clean CoSi2(111) surface with Si–Co–Si trilayer termination, S atom (bonded to O and 2 Cl, and to Co of the surface) of intact adsorbed SOCl2, adsorption density 0.91 nm⁻² / r²SCAN+rVV10 (remark: at best metastable, as a reacted form is lower) / bonded S–O distance: 1.44 Å / bonded S–Cl distance: 2.13 Å / length of the S-Co bond to the substrate: 2.08 Å / vertical position with respect to the top non-H surface atom prior to adsorption: 1.9 Å